r2SCAN+rVV10 + harmonic transition-state theory on rescaled rev-vdW-DF2 geometries and vibrations gives carbon ingress at the (110) face of rhodium (1.6 C atoms/nm², from its most stable site on the surface to that up to 2.15 Å deep) a log10 of the rate coefficient in 1/s at 200 °C of 3.5, a log10 of the rate coefficient in 1/s at 300 °C of 5.1 and a log10 of the rate coefficient in 1/s at 400 °C of 6.3.